crystal & system & theory & remark & lower end of the estimated range of log10 of the TiN(100) versus Al2O3 uptake-rate ratio at 400 °C & upper limit of the base-10 logarithm of the uptake rate on TiN(100) relative to Al2O3 at 400 °C \\
\hline
bare (100) face of TiN vs. amorphous Al2O3 with 7.2 OH per nm² & initial uptake of MoO2Cl2 after the inhibitor butyltrihydroxysilane (100 Pa; a layer with a one-molecule gap in each cell wherever it stays), precursor at 10 Pa & transition-state theory on r2SCAN+rVV10 (no better than guessing on published processes) & this method missed its lab check on sticking probabilities; first steps on ideal surfaces, not a film's selectivity; one patch of a glass that a learned potential made; the limits are for a further step that takes 1 s or no time; the slab has a lower form; this approach missed its lab check on selectivity; uptake on Al2O3 may be too high; uptake on TiN(100) is rough & -3.6 & -1.4 \\